Calculated properties

Q: What does rev-vdW-DF2 give for the reaction H2O* → OH* + H* on Mo(110) precovered with 1.7 C6H6 per nm² (1.75 nm² cell) (remark: not checked against measurements)?
A: The reaction energy (each species adsorbed separately) is -1.38 eV.

Task: estimate the optB88-vdW//rev-vdW-DF2 result for the reaction HI* + O* → OH* + I* on Al-terminated D023-ZrAl3(110) (remark: not checked against measurements).
Answer: reaction energy (each species adsorbed separately) -1.32 eV

Q: What does r2SCAN+rVV10//rev-vdW-DF2 give for the reaction CH3C(O)CHC(CH2)O* → CH3C(O)CHCCH2* + O* on Si-terminated IrSi(011) (axes b < a < c) precovered with 15.3 Si per nm² (1.57 nm² cell) (remark: not checked against measurements; the surface itself rearranges; an adsorbed state may be short-lived; the layer is metastable)?
A: The reaction energy (each species adsorbed separately) is -1.13 eV.

Task: estimate the r2SCAN+rVV10//rev-vdW-DF2 result for Al(CH<sub>2</sub>CHCH<sub>2</sub>)(CH<sub>3</sub>)<sub>2</sub>* → Al(CH<sub>3</sub>)<sub>2</sub>* + CH<sub>2</sub>CHCH<sub>2</sub>* on Al-terminated Ni<sub>2</sub>Al<sub>3</sub>(10-11) (remark: this method puts whole depositions too far uphill).
Answer: reaction energy (each species adsorbed separately) -0.33 eV

Task: estimate the optB88-vdW//rev-vdW-DF2 result for SiH<sub>2</sub>OC(CH<sub>3</sub>)(CHC(CH<sub>3</sub>)(O))* → acac* + SiH<sub>2</sub>* on Ir(100) (acac: acetylacetonate) (remark: not checked against measurements).
Answer: reaction energy (each species adsorbed separately) 0.06 eV

Task: estimate the r2SCAN+rVV10//rev-vdW-DF2 result for the reaction TaCp(NH)* → TaCpN* + H* on N-terminated ε-TaN(10-11) (remark: this method puts whole depositions too far uphill).
Answer: reaction energy (each species adsorbed separately) -0.71 eV

Q: What does ωB97M-V//r2SCAN+rVV10 with a CCSD(T) cluster correction give for the etch step (*Si)2(*SiH)Si(OH) + HBr(g) → (*Si)2SiBr(OH) + *SiH2 (HBr breaking the Si-Si dimer bond) on Si(100)-(2×1) with one OH and one H on each dimer, all OH on the same side of the dimer row (lateral cell area of 1.18 nm²) (remark: not checked against measurements; the surface is metastable, as it has a lower form)?
A: The reaction energy (from the separated reactants to the product) is -1.09 eV.

Task: estimate the HSE06-D3(BJ)//r2SCAN+rVV10 result for the etch step (*C)2(*CH)CH → the surface without it + CH2(g) (CH2 leaving, with its neighbour's H) on diamond(100)(2×1) with each dimer atom capped by one H (lateral cell area of 1.01 nm²) (remark: not checked against measurements).
Answer: reaction energy (to the separated products, at the best site found) 11.17 eV